1. monoclinic Ga1 In1 O4 Zn1 [#10], Al–O complex (Al_Zn–O_i), Ga and Zn ordered in rows, charge 0, spin 1/2, about C1 symmetry, nucleus: O with 1 Al at 1.82 Å, 1 Ga at 1.82 Å, 1 O at 2.05 Å and 1 Zn at 2.24 Å, part of the defect, 2.05 Å from the atom with the most spin: r2SCAN on HSE06 geometries (remark: this charge is never the stable one; the sign means little, as η is near 1) nuclear quadrupole coupling constant of ¹⁷O -5.20 MHz
2. Al2Cl6 on α-cristobalite SiO2(101) with 4.9 single silanols per nm², coverage 0.61 per nm², reacted: split into 2 × AlCl3 (on O), 2 Al-Cl bonds opened: RPBE-D3//r2SCAN+rVV10 (remark: the same calculation in r2SCAN+rVV10 missed its lab check; other products may be lower) reaction energy for chemisorption from the gas, with reaction at the surface (negative = exothermic) -1.49 eV
3. cubic Mg1 O1 [#225], shear plane (110), shear direction [1-10], remaining stresses zero: RPBE Cauchy shear stress at 1.4% shear strain 1.12 GPa, Cauchy shear stress at 3.5% shear strain 2.76 GPa, Cauchy shear stress at 7% shear strain 5.32 GPa, Cauchy shear stress at 10.5% shear strain 7.50 GPa, Cauchy shear stress at 14% shear strain 9.20 GPa
4. bare RuAl(110), Si atom (in C2H6FSi; bonded to F and 2 C, and to Ru of the surface) of reacted SiMe3F (split into C2H6FSi (on Ru) and CH3 (on Ru)), coverage 1.00 per nm²: RPBE ΔSCF on r2SCAN+rVV10 geometries (remark: its lab check passed, but had no case like this; other products may be lower) silicon 2p3/2 electron binding energy below the Fermi level after calibration against a single experimental peak 100.28 eV